{"compound": "gas-phase ligand-exchange reaction IrF6 + SiCl4 → IrClF5 + SiCl3F", "method": "transition-state theory with Eckart tunneling on ωB97M-V//ωB97X-D3(BJ)", "remark": "not checked against measurements; strong spin-orbit coupling is left out", "log₁₀ of the rate coefficient in cm³ molecule⁻¹ s⁻¹ at 100 °C in the high-pressure limit": -27.9, "log₁₀ of the rate coefficient in cm³ molecule⁻¹ s⁻¹ at 200 °C in the high-pressure limit": -24.8, "log₁₀ of the rate coefficient in cm³ molecule⁻¹ s⁻¹ at 300 °C in the high-pressure limit": -22.7, "log₁₀ of the rate coefficient in cm³ molecule⁻¹ s⁻¹ at 400 °C in the high-pressure limit": -21.3}
{"compound": "an intermediate of the gas-phase ligand exchange Cu(iPr-amd) + SiH3N(CH3)2 → Cu(N(CH3)2) + SiH3N(C(CH3)(NCH(CH3)2))(CH(CH3)2)", "system": "singlet, with both the old and the new bonds; iPr-amd: N,N'-diisopropylacetamidinate", "method": "PBE0-D3(BJ)//ωB97X-D3(BJ)", "remark": "not checked against measurements", "ΔH(298 K) relative to separated reactants [kJ mol⁻¹]": -107.2}
{"compound": "non-crystalline In-Ga oxide of metal composition In:Ga = 1:2", "system": "O atom (bonded to 1 In and 2 Ga at 1.85 to 2.09 Å), non-defective cell, melt-quench realization 2", "method": "HSE06 on r²SCAN geometries", "remark": "such values missed their lab check; a learned potential made the glass", "¹⁷O quadrupole coupling constant (C_Q) [MHz]": 6.06}
{"compound": "GaMe3 adsorbed on Si(100)-(2×1), with one H on each dimer atom", "system": "molecular adsorption, coverage 0.85 nm⁻²", "method": "RPA+rSE@PBEsol//r²SCAN+rVV10", "remark": "not checked against measurements; at best metastable, as a reacted form is lower in r2SCAN+rVV10", "adsorption energy E_ads (negative = exothermic) [eV]": -0.48}
{"compound": "m-hafnium oxide", "system": "O vacancy adjacent to a La dopant on a Hf site, charge +2, spin 1/2, on the O site with 3 Hf at a mean 2.08 Å, about C1 symmetry, nucleus: Hf with 7 O at 2.03 to 2.59 Å, 2.59 Å from the atom with the most spin", "method": "DD-PBE0 on HSE06 geometries", "remark": "the isotropic part lacks core polarization", "¹⁷⁷Hf isotropic hyperfine parameter a_iso [MHz]": -4.17, "¹⁷⁷Hf anisotropic hyperfine parameter b (A∥ = a + 2b) [MHz]": 0.18}
{"compound": "an isolated pair of neutral B and S atoms", "system": "lowest electronic state found, spin-unrestricted", "method": "scalar-relativistic r²SCAN", "twice the total spin projection (2S_z) at 0.7 Å": 1, "twice the total spin projection (2S_z) at 0.8 Å": 1, "twice the total spin projection (2S_z) at 0.9 Å": 1, "twice the total spin projection (2S_z) at 1 Å": 1, "twice the total spin projection (2S_z) at 1.1 Å": 1, "twice the total spin projection (2S_z) at 1.2 Å": 1}
{"compound": "I⁻ + CFClI⁺ ion-pair channel of gas-phase CFClI2 under electron impact", "method": "r²SCAN-D4//ωB97X-D3(BJ)", "remark": "not checked against measurements", "thermochemical threshold at 0 K [eV]": 6.57}
{"compound": "the reaction Zn(C2H5)(dmap)* → Zn(dmap)* + C2H5* on Cu(111)", "system": "dmap: 1-dimethylamino-2-propoxide", "method": "RPBE//rev-vdW-DF2", "E_a,app (from the gas-phase reactant) [eV]": 0.74}